Calculated properties

Au2In2Te3Se [P1] | GGA-PBEsol | ΔEf: -0.16 eV atom⁻¹
HfSc2O5 [Cmcm, No. 63] | GGA-PBEsol | lowest optical phonon frequency at Γ (imaginary shown as negative): 88.10 cm-1 | direction-averaged optical dielectric constant: 4.195 | average lattice thermal conductivity at 300 K: 10.87 W/(m K) | mean κ_lat of the monoisotopic crystal at T = 300 K: 10.89 W/(m K) | long-wavelength refractive index n∞ averaged over polarisation directions: 2.048
ZnAgTi2 [I4/mmm, No. 139] | HSE06 hybrid DFT | ΔEf: 0.05 eV atom⁻¹
SnC6Si [P3m1, No. 156] | GGA-PBEsol | incompressibility: 210 GPa
In2Ga5As4Sb3 [R3m, No. 160] | HSE12s | calculated Eg: 0.00 eV
GeBiSe3 [R-3, No. 148] | rVV10 | ΔEf: -0.32 eV atom⁻¹
AlWO4 [C2/m, No. 12], ε_biax = -2% in the (001) plane | MVS | calculated Eg: 1.73 eV
CuCl3 [C2/m] | PBE0 (remark: not the ground state) | largest single-site spin moment (m_max): 0.828 Bohr magnetons